According to r2SCAN with a full core hole, an O atom (of a hydroxyl; neighbours Zn at 1.96 Å (which has 4 O), Zn at 2.02 Å (4 O), In at 2.52 Å (5 O); H at 0.963 Å; 0.96 Å from the defect) at interstitial H (charge +1; as a hydroxyl; nearest metals Zn at 2.6 Å, Zn at 2.6 Å and In at 3.1 Å) in amorphous InGaZnO4 with a low mass density of 4.75 g cm⁻³ (remark: such values missed their lab check; a learned potential made the glass) has a chemical shift of the O K absorption edge onset vs. the same atom with the defect absent of 2.39 eV and an O K-edge XANES centroid shift (same atom, with defect minus without) of 0.57 eV.